{"formula": "Fe2TlNaSe4", "sg": "C2", "case": "on the lattice of NaTlFe2S4", "xc": "GGA-PBEsol", "maximum local spin moment [μ_B]": 2.235}
{"formula": "α-oxygen", "case": "at 1.5 GPa", "xc": "rev-vdW-DF2", "maximum local spin moment [μ_B]": 0.813}
{"formula": "alpha-AuO2F6", "case": "at 3 GPa", "xc": "rev-vdW-DF2", "maximum local spin moment [μ_B]": 0.421}
{"formula": "RuLi2Cl6", "sg": "R-3", "xc": "r2SCAN+D3(BJ)", "maximum local spin moment [μ_B]": 1.413}